amorphous In-Ga-O with In:Ga = 1:5, Ga atom (bonded to 5 O at 1.87 to 2.18 Å), defect-free, melt-quenched sample 4 | HSE06 on r2SCAN geometries (remark: such values missed their lab check; a learned potential made the glass) | C_Q(⁷¹Ga): -19.0 MHz
amorphous In-Ga-O with In:Ga = 1:1, Ga atom (bonded to 4 O at 1.82 to 1.84 Å), defect-free, melt-quenched sample 6 | HSE06 on r2SCAN geometries (remark: such values missed their lab check; a learned potential made the glass) | C_Q(⁷¹Ga): 11.7 MHz